With SevenNet-l3i5 (machine-learned potential), we obtain for a neutral selenium monovacancy (V_Se) (site 2 of 3) in Pt4S3Se3Te2 in Pm (24 atoms per supercell, pure elements as reference) (remark: doubtful: it includes the strain energy of another functional's geometry) a formation energy of 0.99 eV.

With SevenNet-0 (machine-learned potential), we obtain for a neutral Te vacancy (next to 3 Sc) in a sheet of BiSc3Se2Te3S (20-atom cell, from the pure elements) a formation energy of 1.73 eV.

Calculations on a neutral Zn vacancy (site 1 of 2) in 4H-ZnS in P63mc (under +1.6% of biaxial strain in the (0001) plane, 32-atom cell, Zn-rich) with GGA-PBEsol yield a formation energy of 4.11 eV.

With GGA-PBE, we obtain for a neutral silicon monovacancy (V_Si) (next to 1 Co and 3 Ni) in CoNiSi4 in C2/m (36 atoms per supercell, pure elements as reference) a formation energy of 1.81 eV.